- amorphous InGaZnO4 (a-InGaZnO4), O atom (bonded to 2 In and 2 Zn; 2.99 Å from the defect) at interstitial H (charge +1; as a hydroxyl; nearest metals Ga at 2.3 Å, Zn at 2.4 Å, Zn at 2.6 Å, In at 2.8 Å and In at 2.8 Å): r²SCAN (remark: not checked against measurements; a learned potential made the glass; includes a lasting rearrangement of the glass; without the cell's charged background, about 0.2 eV higher per unit of positive charge; with the core hole its sign may differ) initial-state O 1s binding energy relative to the average for oxygen in the defect-free film -0.45 eV, initial-state chemical shift of the O 1s XPS binding energy from the same atom's defect-free value 0.11 eV